Computed values

[r2SCAN] Rb2KMnF7 (P4/mbm): maximum local spin moment = 2.820 Bohr magnetons